First-principles data

crystal & symmetry & case & functional & result \\
\hline
GaGe7Zr4 & C2, #5 & - & SOGGA & density of states within about 0.4 eV of the Fermi level 0.240 states/eV per atom \\
Zr4GaC2 & Cmcm & neutral Zr vacancy (4-fold site), 42-atom cell & r2SCAN+SOC & density of states within about 0.4 eV of the Fermi level 0.484 states/eV per atom \\
AuCu14Rh & Amm2, #38 & neutral missing copper atom (site 7 of 7), 48-atom cell & SG4 & density of states within about 0.4 eV of the Fermi level 0.404 states/eV per atom \\
VCr3 & P4/mmm & neutral V vacancy, 32-atom cell & AM05 & density of states within about 0.4 eV of the Fermi level 0.825 states/eV per atom \\
AgCuSnTe3 & P21/m & neutral H interstitial, 24-atom cell & HSE & density of states within about 0.4 eV of the Fermi level 0.302 states/eV per atom \\
Co4Fe3Ni5 & P2/m, #10 & neutral missing nickel atom (site 1 of 3), 24-atom cell & HSE & density of states within about 0.4 eV of the Fermi level 0.319 states/eV per atom; spin polarisation near the Fermi level -36.69 %; net spin moment of the cell 39.33 μB; largest spin moment on one atom 3.336 μB \\
Au2RhSc & P4/mmm, #123 & lutetium-for-scandium substitution, 1 in 8 & HISS & density of states within about 0.4 eV of the Fermi level 0.129 states/eV per atom \\
B1 indium monoarsenide & - & germanium-for-arsenic substitution, 1 in 16 & GGA-PBEsol & density of states within about 0.4 eV of the Fermi level 0.537 states/eV per atom \\